Calculated properties

LDA gives the (100) surface of monoclinic CsHSe (P2₁/m, monoclinic) (9.5 Å slab) an electron affinity of 1.94 eV.
HSE06 predicts that iridium incorporated on the cobalt sublattice in cubic Laves phase TiCo₂ (1 out of 16) has a density of states within about 0.4 eV of the Fermi level of 0.889 states/eV per atom.
MACE-MPA-0 (machine-learned potential) predicts that rhombohedral MgAlInSnO₆ (R3, rhombohedral) has a shear modulus (Hill average) of 81.35 GPa, a Young's modulus (Hill average) of 210.2 GPa, an elastic constant C11 of 309.3 GPa, an elastic constant C12 of 132.3 GPa, an elastic constant C13 of 96.88 GPa and an elastic constant C33 of 259.0 GPa.
r2SCAN predicts that tetragonal WFe₅Al₄ (P4/mmm, tetragonal) has a density of states within about 0.2 eV of the Fermi level of 0.819 states/eV per atom, a spin polarisation near the Fermi level of -23.42 % and a largest spin moment on one atom of 2.325 μB.
SOGGA predicts that tetragonal Ti₅Rh₄Pd (P4/mmm, tetragonal) has a density of states within about 0.2 eV of the Fermi level of 1.212 states/eV per atom.
BLYP gives a neutral aluminum monovacancy (site 5 of 7) in triclinic CoAl₃ (P1̄, triclinic) (cobalt-rich, 32 atoms/cell) (remark: doubtful: it includes the strain energy of another functional's geometry) a formation energy of 0.16 eV.
PET-MAD-S 1.6 (machine-learned potential) predicts that the (101̄0) surface of hexagonal Y₂Zn₆Ge₃ (P6̄2m, hexagonal) (6.5 Å slab) has a surface energy of 1.14 J/m2.
PBEsol gives a neutral molybdenum antisite on the sulfur site (next to 1 Re and 2 Ta) in a sheet of TaMoReS₆ (27-atom supercell) (remark: doubtful) a theoretical widest gap near the Fermi level of 0.557 eV.
PBEsol predicts that the (110) surface of cubic Cs₂NaScH₆ (Fm3̄m, cubic) (9.4 Å slab) has a surface energy of 0.32 J/m2.
LDA predicts that Sc substituting for Ag in chalcopyrite AgGaS2 (I-42d) (1 in 16) (remark: doubtful: the moment doesn't fit the electron count, so bands are partly filled on this k-mesh) has a net spin moment of the cell of 1.738 μB and a largest spin moment on one atom of 0.854 μB.
PBEsol gives the (101̄1) surface of rhombohedral CoPt₄ (R3̄m, rhombohedral) (7.1 Å slab) a mean distance to the nearest neighbour of 2.578 Å, a distance between the film's outermost nuclei of 6.557 Å and a shortest distance between two atoms of 2.511 Å.
r2SCAN+rVV10 gives the (101̄0) surface of hexagonal Sc₂Co₃Ga (P6₃/mmc, hexagonal) (12.9 Å slab) a work function of 3.63 eV.
HSE06 predicts that orthorhombic Ti₃VO₈ (Immm, orthorhombic) (remark: doubtful: it includes the strain energy of another functional's geometry) has a formation energy of -3.07 eV/atom.
r2SCAN+SOC gives a neutral magnesium monovacancy in monoclinic MgAu₃Cu (C2/c, monoclinic) (30-atom supercell) a density of states within about 0.4 eV of the Fermi level of 0.296 states/eV per atom.
r2SCAN gives the (100) surface of tetragonal NaLiTe (P4/nmm, tetragonal) (6.7 Å slab) an electron affinity of 2.62 eV.
PBEsol gives monoclinic In₃GaAs₂Sb₂ (C2/m, monoclinic) a volume of 23.9 Å³/atom.
HSE06 gives the (001) surface of monoclinic AgNiO₂ (C2/c, monoclinic) (7.4 Å slab) a magnetic moment of 0.25 μB/atom.
PBEsol+SOC gives tetragonal Pr₂O₂Te (I4/mmm, tetragonal) a density of states within about 0.2 eV of the Fermi level of 2.869 states/eV per atom, a largest spin moment on one atom of 1.839 μB and a largest orbital moment on one atom, in size of 1.675 μB.
r2SCAN predicts that a neutral bismuth antisite on the strontium site (next to 6 Te) in cubic Sr₄BiTe₃ (Pm3̄m, cubic) (32-atom supercell) has a mean outward shift of the defect site's first shell of neighbours of -0.140 Å and a largest shift of a host atom of 0.140 Å.
HSEsol gives arsenic incorporated on the bismuth sublattice in cubic Y₄Sb₃Bi (Pm3̄m, cubic) (1 out of 4) a theoretical gap between filled and empty levels of 0.000 eV.
MS-B86bl gives ZrMoSi (Pnma) a theoretical band gap of 0.00 eV.
PBEsol gives a neutral gold self-interstitial in orthorhombic LaAuOS (Cmme, orthorhombic) (32 atoms per supercell, pure elements as reference) a formation energy of 3.14 eV.
r2SCAN+rVV10 predicts that trigonal CsFeGaF₆ (P312, trigonal) has a largest spin moment on one atom of 3.615 μB.
r2SCAN gives the (112̄0) surface of rhombohedral LiSbO₃ (R3̄c, rhombohedral) (5.2 Å slab) an electron affinity of 5.32 eV.